First-principles data

Within DFT (PBEsol), Sr₂AuSb (Fm3̄m) (remark: without LO-TO splitting) is found to have a highest phonon wavenumber at q = 0 (without LO–TO splitting) of 121 cm⁻¹.